Computed values

the second intermediate for Si-N bond breaking in wet etching of silicon nitride by aqueous HF₂⁻ (cluster model SiH(OH)₂-NHSiH₃) (3 further explicit waters, etchant at 1 mol/L, associative path; at this point: adduct) was studied in B3LYP-D4/C-PCM, where its r(Si–N_leaving) equals 2.061 Å, its length of the new Si-F bond equals 1.706 Å and its entering group–reaction centre–leaving group bond angle equals 175 deg.

Within r²SCAN-D4//ωB97X-D3(BJ), gas-phase SbCl₂I fragmenting into SbClI and atomic chlorine (remark: not checked against measurements) is found to have a bond dissociation energy at 0 K of 3.29 eV.

a single Ir adatom on Rh(111) under 1.5% of biaxial tension was studied in PBEsol (remark: functionals disagree on its spin), where its shortest interatomic distance to Rh at the equilibrium adsorption site (lowest in energy) equals 2.38 Å, its height h at the preferred adsorption site, above the top atom of the clean surface equals 1.63 Å, its Bader charge at the preferred adsorption site equals -0.12 e, its abs(μ_spin) on the adatom (Hirshfeld, lowest site) equals 0.00 μB and its hcp-site energy referenced to the fcc site equals -0.156 eV.

Si3Ge (P-4m2) with Al on 6.25% of the Ge sites (7.5×10²⁰ cm⁻³) (ordered alloy, periodic array of neutral dopants, at the undoped r2SCAN lattice, no spin-orbit coupling) was studied in TASK on r²SCAN geometries (remark: not checked against measurements), where its Fermi level position below the valence band maximum equals 0.301 eV and its depth of the Fermi level below the CBM equals 1.032 eV.

The point defect Feᵢ in corundum-type gallium sesquioxide (charge +2, 4 unpaired electrons, no free-carrier scattering, 1e20 defects/cm³, 300 K, relaxation-time approximation) was studied in PBEsol (partly with r²SCAN force constants) + T-matrix and Boltzmann transport (remark: the same calculation in r2SCAN missed its lab check on dopants that give free carriers; the defect's scattering is probably a little low; leaves out scattering by the defect's spin or reorientation), where its ν at 50% cumulative κ_L equals 2.2 THz and its phonon mean free path at 50% cumulative thermal conductivity equals 54 nm.

the tetragonal (P42/nmc) phase of ZrO₂ doped with Ca on 3.12% of cation sites, with 1.56% of the O sites vacant for charge compensation (clamped to the polar phase's (111) plane at +2% biaxial strain, in its own lowest orientation, one quasi-random Zr31CaO63 cell) was studied in LDA (remark: the same calculation in r2SCAN+rVV10 missed its lab check; the tetragonal cell is distorted, and is tetragonal only on average), where its one third of the trace of the static dielectric tensor at fixed strain equals 44.8, its clamped out-of-plane static dielectric constant, with the fourfold axis tilted about 55° from the normal equals 29.2, its lowest principal static dielectric constant at constant strain equals 21.7, its intermediate principal low-frequency dielectric constant at constant strain, ionic plus electronic equals 38.9 and its largest principal static relative permittivity ε^S equals 73.8.

Within LAK on r²SCAN geometries, an O atom (bonded to 1 In, 1 Ga and 2 Zn at 1.82 to 2.27 Å) in a-InGaZnO (In:Ga:Zn = 1:1:2) (defect-free, quenched sample 4) (remark: such values missed their lab check; a learned potential made the glass) is found to have a ¹⁷O quadrupole coupling constant (C_Q) of 3.05 MHz.

Within ωB97M-V without VV10//ωB97X-D3(BJ), gaseous TeMe(vinyl) (name: methyl(vinyl)tellurium) (remark: not checked against measurements) is found to have a mean static electronic polarisability of 12.1 Å3.

Within RPBE//r²SCAN+rVV10, the reaction SiMe2(NMe2)2 → SiMe2(NMe2)* + NMe2* (SiMe2(NMe2)2 = bis(dimethylamino)dimethylsilane) on pristine Cu(111) (0.88 nm² cell) (remark: not checked against measurements) is found to have a ΔE, separated reactants → adsorbed products of 2.32 eV.

NiCp2 adsorbed on Ni-terminated δ-Ni2Si(100) (axes b < a < c) was studied in rev-vdW-DF2, where its change in zero-point energy upon adsorption equals 0.01 eV, its Bader net charge Q_ads equals -0.01 e, its ΔΦ upon adsorption (1 adsorbate per 1.57 nm²) equals -0.77 eV and its wavenumber of the stiffest harmonic adsorbate mode equals 3160 1/cm.

Within RPBE on r²SCAN geometries, dissolved Mo in trigonal tungsten hemicarbide [P3̄1m] (rich limits set by the pure elements or spontaneous vacancies, ignoring other compounds) (remark: the same calculation in r2SCAN missed its lab check) is found to have an equilibrium E_a for W-vacancy-assisted diffusion from the ground-state site, W-rich of 4.09 eV and a C-rich equilibrium activation enthalpy of diffusion via V_W, with its most stable site as the zero of energy of 4.04 eV.

Within LAK on r²SCAN geometries, an O atom (bonded to 2 In, 1 Ga and 1 Zn; 3.28 Å from the defect) at an O vacancy (charge 0; the missing O was bonded to 1 In, 1 Ga and 2 Zn; nearest metals Zn at 1.7 Å, In at 1.7 Å, Ga at 2.0 Å, Zn at 2.4 Å and Zn at 3.5 Å) in a-InGaZnO (In:Ga:Zn = 2:1:3) (remark: such values missed their lab check; a learned potential made the glass; it may ionize in a larger cell; includes a lasting rearrangement of the glass) is found to have a ¹⁷O quadrupole coupling constant (C_Q) of 2.83 MHz.

Within harmonic transition-state theory on optB88-vdW//rev-vdW-DF2, *CH₂C + *O → *CHC + *OH on Ni(111) (remark: the same calculation in rev-vdW-DF2 missed its lab check on barriers) is found to have a log10 of the forward rate constant in s⁻¹ at 200 °C, per site at unit coverages of -0.4, a log10 of the forward rate constant in s⁻¹ at 300 °C, per site at unit coverages of 2.1, a log10 of the forward rate constant in s⁻¹ at 400 °C, per site at unit coverages of 3.8 and a log₁₀(k_−1/s⁻¹), reverse step, per site with θ = 1 for each reacting adsorbate, T = 300 °C of 3.9.

the reaction cyclo[CCH2CH2CHCHCH2CH2CH]* → cyclo[CCH2CH2CHCCH2CH2CH]* + H* on Ir(111) was studied in rev-vdW-DF2 (remark: not checked against measurements), where its energy change of the surface reaction, each species adsorbed on its own equals -0.47 eV.

La,Al-codoped t-HfO₂ (P42/nmc) with 3.12% La and 3.12% Al on the cation sublattice and 1.56% of O sites vacant for charge compensation (stress-free, one quasi-random Hf30LaAlO63 cell) was studied in r²SCAN+rVV10 (remark: this method missed its lab check; the tetragonal cell is distorted, and is tetragonal only on average), where its energy difference from the polar Pca2_1 phase, E − E(Pca2_1) equals 10.8 meV per formula unit.

the aqueous conversion of [Sc(OH)4(H2O)2]⁻ (distorted octahedral, singlet) to [Sc(OH)4]⁻ (tetrahedral, singlet) (balanced by liquid water) was studied in ωB97M-V/SMD//B3LYP-D4 with no outer waters (remark: not checked against measurements), where its ΔG°(25 °C) equals -16.2 kJ/mol.

an N dangling bond (backed by two Si) near the interface of Si2N2O on Si(001) (4.7 Å into the amorphous Si2N2O from interface 2, total charge 0, reaction: N-H + H′2 → N-H′ + HH′) was studied in RPBE (remark: one path at one site in one model; not checked against measurements), where its activation energy of the forward reaction equals 2.60 eV, its reverse reaction barrier equals 2.60 eV and its reaction energy equals 0.00 eV.

an isolated Mg adatom at a close-packed step edge of Mo(110) was studied in transition-state theory on RPBE with r²SCAN+rVV10's prefactor (remark: the same calculation in r2SCAN+rVV10 missed its lab check on barriers), where its step-down hop rate per path at 25 °C equals 6000 s⁻¹, its step-down hop rate per path at 100 °C equals 360000 s⁻¹, its step-down hop rate per path at 250 °C equals 3.9e+07 s⁻¹ and its step-down hop rate per path at 400 °C equals 5.2e+08 s⁻¹.

An O atom (bonded to 3 Zr at 2.05 to 2.17 Å; 2.3 Å from the defect's centre; 0.8 Å into the amorphous ZrO2 from the interface) at interstitial H (charge -1; 0.1 Å into the amorphous Al2O3 from the interface) in a stack of amorphous ZrO2 on amorphous Al2O3 was studied in HSE06 ΔSCF (remark: atoms' shifts narrowly missed their lab check; one small model of the interface), where its change in the same atom's O 1s binding energy on introducing the defect equals -0.12 eV.

Within PBEsol, rutile-type TiO₂ with 2 substitutional Sc on the Ti sublattice and 1 vacancy on the O sublattice per 8-formula-unit cell (lowest arrangement found, (110) film at -2% biaxial strain, space group Imm2, the ideal rutile cell's axes a ≤ b) (remark: the same calculation in r2SCAN+rVV10 missed its lab check; for one orientation of the dopants; r2SCAN+rVV10 missed a lab check of how strain shifts anatase's soft mode; undoped rutile TiO2 comes out much too soft) is found to have a wavenumber of the soft transverse optical phonon polarised along a of 198 1/cm, an ω_soft (E ∥ b) of 198 1/cm, a soft TO mode frequency for E ∥ c of 266 1/cm, a soft-mode share of the a-axis lattice permittivity of 0.12, a fractional soft-mode contribution to ε_ion along b of 0.12 and a relative contribution of the soft mode to the lattice dielectric constant along c of 0.12.

Within r2SCAN, a Ga atom (bonded to 4 O; to 5 O without the defect; 2.86 Å from the defect) at an O vacancy holding one H (charge -1; as H on metal; the missing O was bonded to 2 Ga and 2 Zn; nearest metals Ga at 1.4 Å, Ga at 1.7 Å, Ga at 2.1 Å, Ga at 3.0 Å and Ga at 3.6 Å) in amorphous Ga-Zn mixed oxide with a molar Ga-to-Zn ratio of 5:1 (remark: not checked against measurements; a learned potential made the glass; metals trap two of the electrons, and in HSE06 such forms are almost never as stable as charge +1; without the cell's charged background, about 0.2 eV higher per unit of positive charge; with the core hole its sign may differ) is found to have a Ga 1s binding energy shift in the initial-state approximation, relative to the Ga mean in the pristine film of -0.43 eV and an initial-state Ga 1s core-level shift (CLS) from the same atom's binding energy in the pristine structure of -0.04 eV.

Within PBEsol, Hf₀.₅Zr₀.₅O₂ (polar orthorhombic Pca2₁) doped with Sb on 6.25% of the cation sublattice and charge-balanced by vacancies on 1.56% of O sites (stress-free, one quasi-random Hf15Zr15Sb2O63 cell) (remark: not checked against measurements) is found to have a lattice parameter a of 5.268 Å, a b-axis lattice constant of 5.044 Å and a lattice constant c of 5.076 Å.

Within scalar-relativistic CCSD(T), an isolated pair of neutral N and Ca atoms (lowest electronic state found, head-on collision, by centre-of-mass energy) (remark: not checked against measurements) is found to have a turning-point distance for a collision energy of 1 eV of 1.546 Å, a turning-point distance for a collision energy of 3 eV of 1.412 Å, a turning-point distance for a collision energy of 10 eV of 1.179 Å, a turning-point distance for a collision energy of 100 eV of 0.738 Å, a turning-point distance for a collision energy of 1000 eV of 0.3384 Å and a turning-point distance for a collision energy of 3000 eV of 0.206 Å.

gaseous B(SMe)3 (name: tris(methanethiolato)borane) was studied in ωB97M-V//ωB97X-D3(BJ) (remark: not checked against measurements), where its VIE equals 8.79 eV and its adiabatic ionisation energy equals 8.67 eV.